First-principles data

We ran MS1 on HfK$_{2}$HF$_{5}$ (space group Amm2, #38) (at 4 GPa) and found that its strong-absorption onset (α = 10 μm⁻¹) is 6.049 eV, its reflectance (589 nm) is 5.721 %, its real refractive index (589 nm) is 1.629, its absorption index k at 589 nm is 0.000, its real refractive index (193 nm) is 2.012 and its absorption index k at 193 nm is 0.752.

When 2H-tantalum(IV) selenide (-1% uniaxial strain along [11-20]) is calculated with OFR2, the density of states within about 0.2 eV of the Fermi energy is 0.814 states/eV per atom.